DFT results

Formula  Case  Theory  Remark  Breaking Ni-Cl bond distance at the TS [Å]  Imaginary frequency of the transition state (magnitude, rigid slab) [cm^-1]  Bader charge on the adsorbate in the transition state (net) [e]  ZPE difference between transition state and initial state [eV]
the reaction NiCl* → Ni* + Cl* on Ni(111)  -  rev-vdW-DF2  -  2.77  37  -0.32  -0.01
reaction NiCl* → Ni* + Cl* on Ni-terminated δ-Ni2Si(100) (axes b < a < c)  -  rev-vdW-DF2  -  3.02  32  -0.53  -0.01
reaction NiCl* → Ni* + Cl* on Al/Ni-terminated NiAl(110) precovered with 7.5 Al(CH3) per nm²  0.94 nm² of surface per periodic cell  rev-vdW-DF2  the barrier may be too high, as the path starts above the reactants' lowest state; the layer rearranges into a higher form than its reference, and a lower one may exist; a reactant or product has no intact minimum  3.26  43  -2.15  -0.01
NiCl₂* → NiCl* + Cl* on Ni/Si-terminated NiSi(111)  -  rev-vdW-DF2  it probably has a faster way to split  2.62  116  -1.14  -0.01